Calculated properties

The reaction Ru(EtCp)2 → C14H17Ru* + H* (by C-H scission; Ru(EtCp)2 = bis(ethylcyclopentadienyl)ruthenium) at a full inhibitor layer of iodoethane (bound by EtI → C2H5* + I*; 2.7 per nm²), less one molecule per cell, on clean (111) facet of Cu (cell footprint 1.48 nm²) was studied in r2SCAN+rVV10 (remark: an unconfirmed saddle), where its transition-state C–H distance (reacting atoms) equals 1.66 angstrom, its transition-state H–Cu distance (reacting atoms) equals 1.77 angstrom and its transition-state C–Cu distance (reacting atoms) equals 2.06 angstrom.
The reaction Ru(EtCp)2 → C14H17Ru* + H* (by C-H scission; Ru(EtCp)2 = bis(ethylcyclopentadienyl)ruthenium) at a full inhibitor layer of pyridine (bound by pyridine → C5H4N* + ½ H2; 4.7 per nm²) on clean (110) facet of W (cell footprint 1.48 nm²) was studied in r2SCAN+rVV10 (remark: the inhibitors move aside, over an unknown barrier), where its transition-state C–H distance (reacting atoms) equals 1.60 angstrom, its transition-state H–W distance (reacting atoms) equals 1.85 angstrom and its transition-state C–W distance (reacting atoms) equals 2.51 angstrom.
The reaction Ru(tmm)(CO)3 → C7H5O3Ru* + H* (by C-H scission; Ru(tmm)(CO)3 = tricarbonyl(trimethylenemethane)ruthenium) at a full inhibitor layer of thiophene (bound by thiophene → C4H4S*; 2.5 per nm²), less one molecule per cell, on bare Ru(0001) (1.57 nm² cell) was studied in r2SCAN+rVV10, where its transition-state C–H distance (reacting atoms) equals 1.56 angstrom, its transition-state H–Ru distance (reacting atoms) equals 1.63 angstrom and its transition-state C–Ru distance (reacting atoms) equals 2.05 angstrom.
The reaction Mo(PhEt)2 → C16H19Mo* + H* (by C-H scission; Mo(PhEt)2 = bis(ethylbenzene)molybdenum) at a full inhibitor layer of trimethoxy(propyl)silane (bound by Si(nPr)(OMe)3 → SiC5H13O2* + CH2O* + ½ H2; 2.0 per nm²) on clean (110) facet of Mo (cell footprint 1.54 nm²) was studied in r2SCAN+rVV10 (remark: an unconfirmed saddle), where its transition-state C–H distance (reacting atoms) equals 1.59 angstrom, its transition-state H–Mo distance (reacting atoms) equals 1.94 angstrom and its transition-state C–Mo distance (reacting atoms) equals 2.65 angstrom.